formula & space group & system & method & remark & result \\
\hline
Mn4GeS8 & F-43m & (001) surface, 4.6 Å film & HSE06 & doubtful & calculated band gap 0.67 eV \\
RuMn4Nb5 & P4/mmm & (110) surface plane, 6.5 Å thick film & HSE06 & doubtful: it includes the strain energy of another functional's geometry & surface energy 1.79 J/m2 \\
AlGa3NAs3 & Pm & neutral Ga-site vacancy (V_Ga) (site 3 of 3), relative to the pure elements, supercell of 32 atoms & vdW-DF2 & - & formation energy 1.59 eV \\
SnNi6Se2 & Cm & In substitutional on Sn (In_Sn), 1 in every 4 substituted & HSE06 & - & density of states within about 0.4 eV of the Fermi level 0.390 states/eV per atom \\
Cu9Sc2Ca & C2/m & neutral Sc-site vacancy (V_Sc), 36-site supercell & r²SCAN & doubtful: the k-mesh, or the interpolation on it, may be too coarse & density of states within about 0.4 eV of the Fermi level 0.543 states/eV per atom \\
Pd4Pt4Fe & I4/mmm & - & PBEsol & - & elastic constant C13 199.4 GPa; elastic constant C33 303.0 GPa; elastic constant C44 107.5 GPa; largest spin moment on one atom 3.284 μB; Poisson's ratio (Hill average) 0.346; longitudinal speed of sound in a polycrystal 4.641 km/s \\
RuMgAs & P-62m & - & PBEsol & - & density of states within about 0.4 eV of the Fermi level 0.472 states/eV per atom \\
Ta2MoN3 & P-62m & neutral N vacancy, 36-atom cell, from the pure elements & LDA & doubtful: it includes the strain energy of another functional's geometry & formation energy 3.48 eV \\